With rev-vdW-DF2, we obtain for TaWMo2S8 (Cm) (-2.4% biaxial strain in the (100) plane) a mean density of states in a window of roughly ±0.4 eV centred on E_F of 0.303 states/eV per atom, an E_strain of 18.81 meV per atom and an average in-plane stress (tensile positive) of -7.027 GPa.
Calculations on HfSi4Ti2W (Pmm2) with r2SCAN meta-GGA yield a ΔE_f of -0.32 eV atom⁻¹.
With rev-vdW-DF2, we obtain for ZrPt2S4Te2 (C2/m) a cell volume per atom of 22.9 Å³ per atom.
Calculations on Mn3NP (Cmcm) (NM calculation) with DFT (PBEsol) yield a cell volume per atom of 9.7 Å³ per atom.
With PET-OMat-S (machine-learned potential), we obtain for Y2Zr2Rh3 (R-3m) (-1% biaxial strain in the (0001) plane) an E_strain of 1.904 meV per atom and an average in-plane stress (tensile positive) of -1.412 GPa.
Calculations on Br2I2Sn (C2/c) (at 2 GPa) with PET-OMAD-S+D3(BJ) (machine-learned potential) yield a cell volume per atom of 31.6 Å³ per atom.
With DFT (PBEsol), we obtain for CPbZr3 (Cmcm) a ΔE_f of -0.65 eV atom⁻¹.
With PET-OMat-S (machine-learned potential), we obtain for MnCoCu2Te4 (P-42m) a VRH shear modulus G of 13.66 GPa, a Young's modulus E in the Hill approximation of 33.35 GPa, a highest phonon frequency at q = 0 for the cell used in the calculation of 240.4 cm^-1, a Poisson's ratio (Voigt–Reuss–Hill average) of 0.221, a v_L (polycrystal) of 2.443 km s⁻¹ and a v_t (polycrystal) of 1.462 km s⁻¹.
With HSE06@PBE, we obtain for a two-dimensional crystal of ordered As2S1.5Te1.5 (under an in-plane biaxial strain of -1.5%) a computed electronic band gap of 1.16 eV.
Calculations on ordered Cu2CdSi0.5Ge0.5S4 (Amm2) with DFT-LDA yield an electron band mass of 0.15 mₑ.
With DFT (PBEsol), we obtain for USi3 (Pm-3m) (+1.5% biaxial strain in the (001) plane) a mean density of states in a window of roughly ±0.2 eV centred on E_F of 0.799 states/eV per atom, an avg. Fermi velocity v_F of 4.213 10⁵ m/s, an E_strain of 6.312 meV per atom and an average in-plane stress (tensile positive) of 4.120 GPa.
With DFT-LDA, we obtain for Ge4Ir (P3121) a mean density of states in a window of roughly ±0.4 eV centred on E_F of 0.242 states/eV per atom.
Calculations on BaClCs2I3 (Immm) with DFT (PBEsol) yield a cell volume per atom of 53.7 Å³ per atom.
With PBEsol+D3, we obtain for Ag2Ba (Cmmm) a mean density of states in a window of roughly ±0.4 eV centred on E_F of 0.441 states/eV per atom.
With DFT-LDA, we obtain for ordered Hg0.2Cd0.8Te (R3m) a bulk modulus K of 45 GPa.
Calculations on Bi3Mg2NaZn2 (R-3m) with PET-MAD-S 1.6 (machine-learned potential) yield a cell volume per atom of 28.1 Å³ per atom.
With DFT-LDA, we obtain for BaFe2LaO6 (P4/mmm) (remark: doubtful: it includes the strain energy of another functional's geometry) a ΔE_f of -2.58 eV atom⁻¹.
Calculations on Sn2Ta2O7 (C2/m) (+3% biaxial strain in the (001) plane) with HSEsol yield a computed smallest direct gap of 2.819 eV.
Calculations on hexagonal delafossite CuO2Sc (shear strain of +2.4% between the [1-100] and [11-20] directions) with DD-r2SCANH yield a computed electronic band gap of 3.93 eV. Experimentally, unstrained CuO2Sc (phase not stated) has a band gap of 3.5 eV.
With r2SCAN meta-GGA, we obtain for CoScZn (Imma) (+1% (100) biaxial strain) a mean density of states in a window of roughly ±0.2 eV centred on E_F of 0.620 states/eV per atom, an E_strain of 1.659 meV per atom and an average in-plane stress (tensile positive) of 2.028 GPa.
With HSE06 hybrid DFT, we obtain for AlCuFe (P4/nmm) (↑↑↓↓) (remark: doubtful) a relative energy ΔE (FM start = 0) of 262.1 meV per Fe atom.
With r2SCAN meta-GGA, we obtain for Ga2N4SnZn (Pm) a bulk modulus K of 170 GPa.
Calculations on GaInO3 (Cmcm) with DFT (PBEsol) yield a computed smallest direct gap of 1.280 eV. In experiments on GaInO3 (β-Ga2O3 type, C2/m), the band gap is 3.3 eV (approximate).
Calculations on ordered Cd0.5Hg0.5SnS2 (I-42m) with DFT-LDA (remark: doubtful: it includes the strain energy of another functional's geometry) yield a ΔE_f of -0.33 eV atom⁻¹.
Calculations on FeLiMgO3 (Imm2) (under uniaxial strain of +1.5% in the [001] direction, other dimensions fixed) with r2SCAN meta-GGA yield a mean nearest-neighbour (NN) spacing of 2.036 Å, a distance from oxygen to the closest atom in its first coordination shell of 2.027 Å and a longest O–X distance (X = first-shell neighbor) of 2.272 Å.
Calculations on Al4CoPtRh2 (R-3m) (+1% (0001) biaxial strain) with HSE06 hybrid DFT (remark: doubtful) yield an E_strain of 3.062 meV per atom and an average in-plane stress (tensile positive) of 3.693 GPa.
Calculations on ZnSc2GeN4 (I-42m) with DFT (PBEsol) yield an elastic constant C33 of 204.3 GPa, an elastic constant C44 of 57.24 GPa, a Poisson's ratio (Voigt–Reuss–Hill average) of 0.358, a v_L (polycrystal) of 6.900 km s⁻¹, a v_t (polycrystal) of 3.241 km s⁻¹ and an elastic-constant Debye temperature T_D of 464.6 K.
Calculations on Au3In2Ni4 (C2/m) (-1% (001) biaxial strain) with r2SCAN meta-GGA yield a cell volume per atom of 14.7 Å³ per atom.
Calculations on CuN2 (R-3m) with r2SCAN+rVV10 yield a mean density of states in a window of roughly ±0.2 eV centred on E_F of 0.308 states/eV per atom and an avg. Fermi velocity v_F of 6.918 10⁵ m/s.
Calculations on HfTiRhCu3 (P4mm) (on the lattice of HfTiRhAu3) with DFT (PBEsol) yield a net magnetic moment μ of 0.06 μB/atom.
With HSEsol, we obtain for RbSc2Se4Tl (P-6m2) a cell volume per atom of 25.9 Å³ per atom.
With DFT (PBEsol), we obtain for C3Ta2W2 (C2/m) a ΔE_f of -0.38 eV atom⁻¹.